{"formula": "CaMn2N2", "sg": "P-3m1", "xc": "DFT (r2SCAN)", "bulk modulus B [GPa]": 115}
{"formula": "Li4MoO5", "sg": "P-1", "xc": "r2SCAN+U", "bulk modulus B [GPa]": 88}
{"formula": "LaAgO2", "sg": "R-3m", "xc": "DFT (r2SCAN)", "bulk modulus B [GPa]": 99}
{"formula": "BaAg6Mg2Ge4O12", "sg": "C2/m", "xc": "DFT (r2SCAN)", "bulk modulus B [GPa]": 121}